DFT results

- amorphous HfO2 with 6.7 OH per nm², surface Hf atom (bonded to 6 O, and to N of the adsorbate; 3.0 Å below the adsorbate-free surface's top heavy atom) beside intact adsorbed Al(NMe2)3, coverage 0.84 per nm²: r²SCAN+rVV10 (remark: one small patch, and a learned potential made the glass; at best metastable, as a reacted form is lower) shortest bond length Hf-O 2.05 Å, longest bond length Hf-O 2.35 Å, bond length Hf-N (to the adsorbate) 2.45 Å